compound & symmetry & case & functional & remark & surface energy [J/m²] \\
\hline
VKSe2(11-20) surface & P6_3/mmc, no. 194 & 5.2 Å film & r2SCAN meta-GGA & doubtful: the cells may differ in a second way, such as a distortion that only some of them made, so their differences needn't come from the stated change & 0.3 \\
AlRh2Nb(110) surface & P4/mmm, no. 123 & 8.1 Å film & TM & doubtful: it includes the strain energy of another functional's geometry & 2.8 \\
YLaS3(010) surface & P2_1/m, no. 11 & 11.9 Å film & GGA-PBEsol & - & 0.9 \\
Ti4SnC2P & P-6m2 & (11-20) surface, 4.7 Å film & r2SCAN meta-GGA & - & 2.3 \\
RuSc6P2(10-10) surface & P-62m, no. 189 & 12.4 Å film & r2SCAN+rVV10+SOC & - & 1.1 \\
GaAgLa6(100) surface & I4/mmm, no. 139 & 8.0 Å film & PET-OMat-S (machine-learned potential) & - & 0.6 \\
RhTa(001) surface & P4/nmm, no. 129 & 17.9 Å film & SevenNet-0 (machine-learned potential) & - & 2.8 \\
Pt4Rh3Ru2(100) surface & C2/m, no. 12 & 5.5 Å film & HSE06 hybrid DFT & doubtful: it includes the strain energy of another functional's geometry & 2.9 \\